Sr2Pd2Ag(100) surface (P4/mbm), 11.1 Å thick film | LDA | work function: 2.67 eV